[PW6B95-D3(BJ)//ωB97X-D3(BJ)] the gas-phase reaction C6H5NH2 + cyclo[NHSiH2NHSiH2] → C6H5NHSiH2NHSiH2NH2, second reactant: a molecular model of a silazane ring of two Si; surface modeled: silicon nitride (remark: not checked against measurements; a structure keeps a stray imaginary mode): reaction enthalpy at 298 K = -94.7 kJ/mol
[PW6B95-D3(BJ)//ωB97X-D3(BJ)] gas-phase abstraction Co(tmeda)Cl2 + H → Co(CH3N(CH2)CH2CH2N(CH3)CH3)Cl2 + H2, tmeda: tetramethylethylenediamine (remark: the same calculation in ωB97M-V missed its lab check on transition metals' reaction enthalpies; spin-contaminated): reaction enthalpy at 298 K = -82.1 kJ/mol
[ωB97M-V//PBE0-D3(BJ)] gas-phase reaction Sn(NEt2)4 → Sn(NHEt)(NEt2)3 + C2H4 (remark: not checked against measurements): reaction enthalpy at 298 K = 75.7 kJ/mol, Gibbs energy of reaction at 298 K and 1 bar = 20 kJ/mol, Gibbs energy of reaction at 500 K and 1 bar = -17 kJ/mol, Gibbs energy of reaction at 700 K and 1 bar = -53 kJ/mol
[r2SCAN-D4//ωB97X-D3(BJ)] the gas-phase reaction MoOF4 + Si(CH3)(OSiH3)3 → MoO(CH3)F3 + SiF(OSiH3)3, second reactant: a molecular model of a methyl; surface modeled: a low-k organosilicate (remark: not checked against measurements): reaction enthalpy at 298 K = -16.3 kJ/mol
[ωB97M-V//PBE0-D3(BJ)] gas-phase reaction Zr(OMe)4 + H2S → Zr(OMe)3(SH) + MeOH (remark: not checked against measurements): reaction enthalpy at 298 K = 36.6 kJ/mol, Gibbs energy of reaction at 298 K and 1 bar = 29 kJ/mol, Gibbs energy of reaction at 500 K and 1 bar = 22 kJ/mol, Gibbs energy of reaction at 700 K and 1 bar = 14 kJ/mol
[CCSD(T)//ωB97X-D3(BJ)] SiH4 + HI → SiH3I + H2 (gas-phase protonolysis): reaction enthalpy at 298 K = -61.8 kJ/mol
[CCSD(T)//PBE0-D3(BJ)] gas-phase reaction Al(C2H5)2Cp → Al(C2H5)2 + Cp (remark: not checked against measurements): reaction enthalpy at 298 K = 338.6 kJ/mol
[r2SCAN-D4//ωB97X-D3(BJ)] vapor-phase conversion of SiH3N(CH3)2 and Zn(C2H5)2 into SiH2(CH2CH3)(N(CH3)2) and ZnH(C2H5) via exchange of ligands (remark: not checked against measurements): reaction enthalpy at 298 K = -29.7 kJ/mol
[r2SCAN-D4//ωB97X-D3(BJ)] gas-phase conversion of TaCl5 to Ta(SiHCl2)Cl4 via silylation by SiH2Cl2 with release of HCl (remark: not checked against measurements): reaction enthalpy at 298 K = 123.8 kJ/mol
[PBE0-D3(BJ)//ωB97X-D3(BJ)] gas-phase reaction HfI4 + cyclo[OSiH2OSiH2] → Hf(OSiH2OSiH2I)I3, second reactant: a molecular model of a siloxane ring of two Si; surface modeled: silica (remark: not checked against measurements; the new group bends back onto the metal, which a surface may not allow; the bond is only partly broken in the product): reaction enthalpy at 298 K = -129.6 kJ/mol
[r2SCAN-D4//PBE0-D3(BJ)] the gas-phase reaction Cu(dmap)2 + H2O → Cu(OH)(dmap) + Hdmap, dmap: 1-dimethylamino-2-propoxo (remark: not checked against measurements): reaction enthalpy at 298 K = 92.0 kJ/mol
[PW6B95-D3(BJ)//ωB97X-D3(BJ)] metathesis reaction BCl3 + Al(C2H5)3 → BCl2CH2CH3 + Al(C2H5)2Cl in the gas phase (remark: not checked against measurements): reaction enthalpy at 298 K = -125.5 kJ/mol
[ωB97M-V//PBE0-D3(BJ)] gas-phase reaction Ti(OtBu)4 + H2 → TiH(OtBu)3 + tBuOH (remark: not checked against measurements): reaction enthalpy at 298 K = 139.3 kJ/mol, Gibbs energy of reaction at 298 K and 1 bar = 122 kJ/mol, Gibbs energy of reaction at 500 K and 1 bar = 108 kJ/mol, Gibbs energy of reaction at 700 K and 1 bar = 95 kJ/mol
[PBE0-D3(BJ)//ωB97X-D3(BJ)] gas-phase reaction HfCp2Cl2 + SiH(NH2)3 → HfHCpCl2 + Si(NH2)3(cyclo[CHCHCHCHCH]), second reactant: a molecular model of a hydride on nitride; surface modeled: silicon nitride (remark: not checked against measurements): reaction enthalpy at 298 K = 145.4 kJ/mol
[ωB97M(2)//PBE0-D3(BJ)] gas-phase reaction RuCp(allyl)(CO) + H2 → Ru(allyl)H(CO) + CpH (remark: not checked against measurements; far from the other functionals): reaction enthalpy at 298 K = 275.5 kJ/mol
[ωB97M(2)//PBE0-D3(BJ)] gas-phase reaction GaH2(iPr) → GaH3 + propene (remark: not checked against measurements): reaction enthalpy at 298 K = 94.5 kJ/mol
[PBE0-D3(BJ)] the gas-phase reaction V(OMe)4 + H2O → V(OH)(OMe)3 + MeOH (remark: not checked against measurements): reaction enthalpy at 298 K = 13.3 kJ/mol, reaction entropy at 298 K and 1 bar = 18 J/(mol K)
[PBE0-D3(BJ)] the gas-phase reaction Ir(acac)(cod) + NH3 → Ir(NH2)(cod) + Hacac, acac: acetylacetonato, cod: 1,5-cyclooctadiene (remark: not checked against measurements; a species has a lower, rearranged form): reaction enthalpy at 298 K = 170.4 kJ/mol, reaction entropy at 298 K and 1 bar = 65 J/(mol K)
[CCSD(T)//ωB97X-D3(BJ)] homogeneous gas reaction Zn(C2H5)2 + OH → Zn(CH3CH)(C2H5) + H2O (abstraction route): reaction enthalpy at 298 K = -95.7 kJ/mol
[ωB97M-V//PBE0-D3(BJ) in PySCF] gas-phase reaction W(C6H6)2 → W(cyclo[CCHCHCHCHCH])(C6H6) + H (remark: not checked against measurements): reaction enthalpy at 298 K = 400.8 kJ/mol
[r2SCAN-D4//PBE0-D3(BJ)] gas-phase reaction Rh(EtCp)(chd) → Rh(EtCp) + chd, chd: 1,3-cyclohexadiene (remark: not checked against measurements): reaction enthalpy at 298 K = 352.4 kJ/mol
[PBE0-D3(BJ)] gas-phase reaction Ta(OEt)5 → TaH(OEt)4 + MeCHO (remark: not checked against measurements): reaction enthalpy at 298 K = 195.7 kJ/mol, reaction entropy at 298 K and 1 bar = 182 J/(mol K)
[CCSD(T)//ωB97X-D3(BJ)] metathesis reaction TiI4 + SiH2Cl2 → TiHI3 + SiHCl2I in the gas phase (remark: not checked against measurements): reaction enthalpy at 298 K = 106.2 kJ/mol
[RPBE//PBE0-D3(BJ)] gas-phase reaction Pt(CH3)3Cp → Pt(CH3)3 + Cp (remark: not checked against measurements): reaction enthalpy at 298 K = 211.5 kJ/mol
[RPBE//PBE0-D3(BJ)] gas-phase reaction Zn(C2H5)Cl → ZnCl + C2H5 (remark: not checked against measurements): reaction enthalpy at 298 K = 252.1 kJ/mol
[ωB97M-V//PBE0-D3(BJ)] gas-phase reaction Te(OMe)2 + H2O → Te(OH)(OMe) + MeOH (remark: not checked against measurements): reaction enthalpy at 298 K = 8.1 kJ/mol, Gibbs energy of reaction at 298 K and 1 bar = 2 kJ/mol, Gibbs energy of reaction at 500 K and 1 bar = -3 kJ/mol, Gibbs energy of reaction at 700 K and 1 bar = -7 kJ/mol
[ωB97M-V//ωB97X-D3(BJ)] gas-phase ligand exchange SiH3N(CH3)2 + SiH3N(CH3)2 → SiH2(N(CH3)2)2 + SiH4 (remark: not checked against measurements): reaction enthalpy at 298 K = -26.3 kJ/mol, Gibbs energy of reaction at 100 °C and 1 bar = -12.3 kJ/mol, Gibbs energy of reaction at 200 °C and 1 bar = -7.8 kJ/mol, Gibbs energy of reaction at 300 °C and 1 bar = -3.2 kJ/mol, Gibbs energy of reaction at 400 °C and 1 bar = 1.5 kJ/mol
[r2SCAN-D4//PBE0-D3(BJ)] gas-phase reaction Ga(OEt) → GaH + MeCHO (remark: not checked against measurements): reaction enthalpy at 298 K = 202.0 kJ/mol
[ωB97M-V//ωB97X-D3(BJ)] the gas-phase insertion MoO2I2 + SiCl2 → MoO2(SiCl2I)I (remark: this method missed its lab check on transition metals' reaction enthalpies; a species has a lower, rearranged form): reaction enthalpy at 298 K = -97.2 kJ/mol, Gibbs energy of reaction at 100 °C and 1 bar = -35.7 kJ/mol, Gibbs energy of reaction at 200 °C and 1 bar = -17.9 kJ/mol, Gibbs energy of reaction at 300 °C and 1 bar = -0.1 kJ/mol, Gibbs energy of reaction at 400 °C and 1 bar = 17.7 kJ/mol
[PBE0-D3(BJ)//ωB97X-D3(BJ)] metathesis reaction BBr3 + Si2H6 → BHBr2 + SiH3SiH2Br in the gas phase (remark: not checked against measurements): reaction enthalpy at 298 K = -21.2 kJ/mol
[ωB97M-V//PBE0-D3(BJ)] gas-phase reaction IrF3 + SiH4 → IrHF2 + SiH3F (remark: not checked against measurements): reaction enthalpy at 298 K = -215.4 kJ/mol, Gibbs energy of reaction at 298 K and 1 bar = -217 kJ/mol, Gibbs energy of reaction at 500 K and 1 bar = -219 kJ/mol, Gibbs energy of reaction at 700 K and 1 bar = -221 kJ/mol
[r2SCAN-D4//ωB97X-D3(BJ)] metathesis reaction Al(CH3)2Cl + Si2H6 → AlH(CH3)2 + SiH3SiH2Cl in the gas phase (remark: not checked against measurements): reaction enthalpy at 298 K = 90.6 kJ/mol